Computed values

| compound | case | theory | remark | thermodynamic transition level ε(+1/0) relative to the 4H-SiC valence band maximum [eV] | thermodynamic transition level ε(0/-1) relative to the 4H-SiC valence band maximum [eV] |
|---|---|---|---|---|---|
| C on Si's site with added H near the interface of nitrided SiO2 on 4H-SiC(11-20) | depth 2.3 Å in 4H-SiC, interface 1 | TASK | one site in one model; the passivant doesn't stay bonded at the defect; the same calculation in HSE06 missed its lab check | 1.45 | 2.22 |